DFT results

ZrWMo₄N₆ (P3m1), -1.5% uniaxial deformation along [11̄00] | DFT-r2SCAN | lattice constant a: 2.856 Å | unit-cell parameter c: 17.31 Å | volumetric mass density: 9.996 g/cm^3 | ⟨d_NN⟩: 2.169 Å | shortest bond length from N to its first coordination sphere: 2.145 Å | distance from N to its farthest first-shell neighbor: 2.298 Å
ZnCdTa₂O₇ (Imma) | DFT-r2SCAN | electron effective mass: 0.34 m_e
I-AuBr | PBEsol0 | calculated minimum vertical band gap: 2.535 eV
δ-WN (P-6m2), -1.5% biaxial strain in the (0001) plane | PW91 | electronic density of states near the Fermi level (within about 0.2 eV): 0.500 states/eV per atom | mean Fermi speed: 7.297 10⁵ m/s
CdHgSeTe (P3m1) | Stillinger-Weber (force field) | bulk modulus K: 47 GPa
GeSi₄ (R3̄m), uniaxial ε_[11̄00] = +1.5%, ε_⊥ = 0 | GFN1-xTB (tight binding) | energy relative to the unstrained structure: 2.272 meV/atom | tension-positive uniaxial stress: 2.119 GPa
TiTaC₂ (P2/m) | DFT-PBE | mean atomic volume: 10.7 Å^3/atom
TaWSe₈ (P422) | DFT-PBE | mean atomic volume: 23.0 Å^3/atom